DFT-r2SCAN gives Fe3MnC4 in Pmm2 a heat of formation of 0.85 eV/atom.
PBEsol+D3 gives CaHF in P4/nmm a heat of formation of -2.30 eV/atom.
DFT-PBEsol gives Ni9YLa2 in R-3m a heat of formation of -0.35 eV/atom.
SevenNet-l3i5 (machine-learned potential) predicts that Sc4P3S in Cmmm has a heat of formation of -1.65 eV/atom.